Simulation summary

| Formula | Space group | Theory | Remark | Result |
|---|---|---|---|---|
| Ag8TeF6 | R-3, #148 | SevenNet-0 (machine-learned potential) | - | shear modulus (Hill average) 12.72 GPa; Young's modulus (Hill average) 35.44 GPa; elastic constant C11 62.82 GPa; elastic constant C12 38.55 GPa; elastic constant C13 57.15 GPa; elastic constant C33 113.7 GPa |
| Rb3KI4 | Cmmm, #65 | PET-OMat-S (machine-learned potential) | - | shear modulus (Hill average) 4.76 GPa; Young's modulus (Hill average) 12.28 GPa; Poisson's ratio (Hill average) 0.290; longitudinal speed of sound in a polycrystal 2.219 km/s; transverse speed of sound in a polycrystal 1.207 km/s; elastic Debye temperature 108.1 K |
| BeHgZn2Te4 | P-4m2 | SevenNet-l3i5 (machine-learned potential) | - | shear modulus (Hill average) 18.41 GPa; Young's modulus (Hill average) 48.30 GPa; elastic constant C11 71.60 GPa; elastic constant C12 19.91 GPa; elastic constant C13 35.26 GPa; elastic constant C33 60.63 GPa |
| WMoRh2 | P4/mmm, #123 | PET-OMat-S (machine-learned potential) | - | shear modulus (Hill average) 140.9 GPa; Young's modulus (Hill average) 360.2 GPa; elastic constant C11 538.7 GPa; elastic constant C12 95.35 GPa; elastic constant C13 179.7 GPa; elastic constant C33 444.6 GPa |
| WCo3Si4 | R3, #146 | PET-OMat-S (machine-learned potential) | - | shear modulus (Hill average) 82.81 GPa; Young's modulus (Hill average) 216.7 GPa; elastic constant C11 292.3 GPa; elastic constant C12 120.8 GPa; elastic constant C13 141.5 GPa; elastic constant C33 302.4 GPa |
| Sr2Ag2PAs | P-6m2, #187 | DFT (PBEsol) | - | shear modulus (Hill average) 37.25 GPa; Young's modulus (Hill average) 92.50 GPa; elastic constant C11 140.7 GPa; elastic constant C12 51.61 GPa; elastic constant C13 29.05 GPa; elastic constant C33 72.79 GPa |
| KSc2FeO6 | R-3, #148 | CHGNet 0.3.0+D3(BJ) (machine-learned potential) | - | shear modulus (Hill average) 42.95 GPa; Young's modulus (Hill average) 111.0 GPa; elastic constant C11 177.9 GPa; elastic constant C12 66.34 GPa; elastic constant C13 39.56 GPa; elastic constant C33 158.6 GPa |
| Sc6Ni2RuIr3 | C2/m, #12 | MACE-MPA-0 (machine-learned potential) | - | shear modulus (Hill average) 61.20 GPa; Young's modulus (Hill average) 160.9 GPa; highest zone-centre vibration of the computed cell 259.2 cm⁻¹; energy of mixing from Sc2RuIr and Sc2NiIr in the P4/mmm structure -7.324 meV/atom; Poisson's ratio (Hill average) 0.315; longitudinal speed of sound in a polycrystal 5.027 km/s |
| Ca3HfZr2Bi6 | C2/m, #12 | PET-OMAD-S (machine-learned potential) | - | shear modulus (Hill average) 25.96 GPa; Young's modulus (Hill average) 67.08 GPa; highest zone-centre vibration of the computed cell 178.0 cm⁻¹; energy of mixing from CaZrBi2 and CaHfBi2 in the R-3m structure 0.012 meV/atom; Poisson's ratio (Hill average) 0.292; longitudinal speed of sound in a polycrystal 3.260 km/s |
| LiZrPtIn | F-43m, #216 | PET-OMat-S (machine-learned potential) | - | shear modulus (Hill average) 62.96 GPa; Young's modulus (Hill average) 160.7 GPa; elastic constant C11 170.7 GPa; elastic constant C12 94.12 GPa; elastic constant C44 87.83 GPa; Poisson's ratio (Hill average) 0.276 |
| BaMgNF | P4/nmm | PET-MAD-S 1.6+D3(BJ) (machine-learned potential) | - | shear modulus (Hill average) 33.69 GPa; Young's modulus (Hill average) 86.61 GPa; elastic constant C11 140.5 GPa; elastic constant C12 20.92 GPa; elastic constant C13 38.60 GPa; elastic constant C33 128.2 GPa |
| CaS2 | I4/mcm, #140 | PET-OMAD-S (machine-learned potential) | - | shear modulus (Hill average) 39.35 GPa; Young's modulus (Hill average) 96.12 GPa; elastic constant C11 101.3 GPa; elastic constant C12 57.31 GPa; elastic constant C13 24.49 GPa; elastic constant C33 105.2 GPa |
| Ag2SbTe | P-6m2, #187 | MACE-MPA-0 (machine-learned potential) | - | shear modulus (Hill average) 12.68 GPa; Young's modulus (Hill average) 35.43 GPa; elastic constant C11 71.42 GPa; elastic constant C12 53.86 GPa; elastic constant C13 46.71 GPa; elastic constant C33 78.69 GPa |
| YMgAl4 | F-43m | MACE-MPA-0 (machine-learned potential) | - | shear modulus (Hill average) 31.73 GPa; Young's modulus (Hill average) 82.98 GPa; elastic constant C11 115.5 GPa; elastic constant C12 50.10 GPa; elastic constant C44 31.11 GPa; Poisson's ratio (Hill average) 0.308 |
| BaInGaTe4 | P-42m, #111 | MACE-MPA-0 (machine-learned potential) | - | shear modulus (Hill average) 11.93 GPa; Young's modulus (Hill average) 29.15 GPa; elastic constant C11 27.08 GPa; elastic constant C12 10.59 GPa; elastic constant C13 8.62 GPa; elastic constant C33 52.29 GPa |
| CuGa2AsTe2 | I-4m2, #119 | DFT (PBEsol) | - | shear modulus (Hill average) 29.45 GPa; Young's modulus (Hill average) 75.82 GPa; elastic constant C11 101.6 GPa; elastic constant C12 30.06 GPa; elastic constant C13 46.11 GPa; elastic constant C33 86.53 GPa |
| MgSO4 | Cmcm, #63 | DFT-LDA | - | shear modulus (Hill average) 58.45 GPa; Young's modulus (Hill average) 142.4 GPa; Poisson's ratio (Hill average) 0.218; longitudinal speed of sound in a polycrystal 7.162 km/s; transverse speed of sound in a polycrystal 4.300 km/s |
| ScNbO4 | C2/m, #12 | PET-OMAD-S (machine-learned potential) | - | shear modulus (Hill average) 49.72 GPa; Young's modulus (Hill average) 134.9 GPa; Poisson's ratio (Hill average) 0.356; longitudinal speed of sound in a polycrystal 7.361 km/s; transverse speed of sound in a polycrystal 3.479 km/s; elastic Debye temperature 488.3 K |
| MgNb2Ru3 | P4/mmm, #123 | PET-OMat-S (machine-learned potential) | - | shear modulus (Hill average) 86.47 GPa; Young's modulus (Hill average) 220.3 GPa; elastic constant C11 319.2 GPa; elastic constant C12 127.4 GPa; elastic constant C13 82.05 GPa; elastic constant C33 258.9 GPa |
| CsClF | I4/mmm, #139 | PET-MAD-S 1.6 (machine-learned potential) | - | shear modulus (Hill average) 8.87 GPa; Young's modulus (Hill average) 23.37 GPa; elastic constant C11 28.46 GPa; elastic constant C12 17.98 GPa; elastic constant C13 12.01 GPa; elastic constant C33 55.13 GPa |
| Rb5NaSOTe | P4mm, #99 | HISS | - | shear modulus (Hill average) 2.96 GPa; Young's modulus (Hill average) 8.32 GPa; highest zone-centre vibration of the computed cell 440.8 cm⁻¹; energy of mixing from Rb5NaO2Te and Rb5NaS2Te in the P4/mmm structure 3.511 meV/atom; Poisson's ratio (Hill average) 0.405 |
| Si6SnC2Ge3 | Fmm2, #42 | GFN1-xTB (tight binding) | - | shear modulus (Hill average) 37.56 GPa; Young's modulus (Hill average) 99.16 GPa; highest zone-centre vibration of the computed cell 597.5 cm⁻¹; energy of mixing from Si2CGe and Si2SnGe in the Fmm2 structure -8.789 meV/atom; Poisson's ratio (Hill average) 0.320; longitudinal speed of sound in a polycrystal 6.169 km/s |
| FePb2 | P42/mnm | MACE-MPA-0 (machine-learned potential) | not the ground state | shear modulus (Hill average) 28.14 GPa; Young's modulus (Hill average) 72.22 GPa; Poisson's ratio (Hill average) 0.283; longitudinal speed of sound in a polycrystal 3.014 km/s; transverse speed of sound in a polycrystal 1.658 km/s; elastic Debye temperature 187.1 K |
| CaICl | C2/m, #12 | HSE06+D3(BJ) | - | shear modulus (Hill average) 7.36 GPa; Young's modulus (Hill average) 19.47 GPa; highest zone-centre vibration of the computed cell 268.9 cm⁻¹; energy of mixing from CaI2 and CaCl2 in the R-3m structure 10.32 meV/atom; Poisson's ratio (Hill average) 0.322 |
| Zr3Mn3Co3Si2Ge | Imm2 | MACE-MPA-0 (machine-learned potential) | - | shear modulus (Hill average) 66.62 GPa; Young's modulus (Hill average) 175.4 GPa; highest zone-centre vibration of the computed cell 318.5 cm⁻¹; energy of mixing from ZrMnCoGe and ZrMnCoSi in the F-43m structure 2.745 meV/atom; Poisson's ratio (Hill average) 0.317; longitudinal speed of sound in a polycrystal 5.763 km/s |
| rock-salt LaP | Fm-3m | PET-OMAD-S (machine-learned potential) | - | shear modulus (Hill average) 19.05 GPa; Young's modulus (Hill average) 52.05 GPa; elastic constant C11 147.8 GPa; elastic constant C12 23.48 GPa; elastic constant C44 6.12 GPa; highest zone-centre vibration of the computed cell 167.1 cm⁻¹ |
| ZrNi2Cd3 | P6/mmm, #191 | PET-OMat-S (machine-learned potential) | - | shear modulus (Hill average) 40.83 GPa; Young's modulus (Hill average) 108.6 GPa; elastic constant C11 155.0 GPa; elastic constant C12 94.07 GPa; elastic constant C13 69.61 GPa; elastic constant C33 178.6 GPa |
| LuScO4 | Cm, #8 | SevenNet-0 (machine-learned potential) | - | shear modulus (Hill average) 37.77 GPa; Young's modulus (Hill average) 102.4 GPa; Poisson's ratio (Hill average) 0.355; longitudinal speed of sound in a polycrystal 4.965 km/s; transverse speed of sound in a polycrystal 2.353 km/s; elastic Debye temperature 349.0 K |
| Hf2TiSe6 | R-3 | rVV10 | - | shear modulus (Hill average) 22.92 GPa; Young's modulus (Hill average) 56.84 GPa; elastic constant C11 109.3 GPa; elastic constant C12 24.89 GPa; elastic constant C13 12.98 GPa; elastic constant C33 43.52 GPa |
| Li2BaAsP | I4mm | PET-OMat-S (machine-learned potential) | - | shear modulus (Hill average) 31.91 GPa; Young's modulus (Hill average) 77.33 GPa; elastic constant C11 88.51 GPa; elastic constant C12 35.11 GPa; elastic constant C13 13.50 GPa; elastic constant C33 101.3 GPa |
| SrZrV2O8 | P-3m1, #164 | DFT (PBEsol) | - | shear modulus (Hill average) 25.60 GPa; Young's modulus (Hill average) 68.90 GPa; elastic constant C11 132.1 GPa; elastic constant C12 69.82 GPa; elastic constant C13 41.89 GPa |
| BaSr3Ca2O6 | C2/m, #12 | SevenNet-l3i5+D3(BJ) (machine-learned potential) | - | shear modulus (Hill average) 54.76 GPa; Young's modulus (Hill average) 135.8 GPa; highest zone-centre vibration of the computed cell 409.8 cm⁻¹; Poisson's ratio (Hill average) 0.240; longitudinal speed of sound in a polycrystal 5.810 km/s; transverse speed of sound in a polycrystal 3.400 km/s |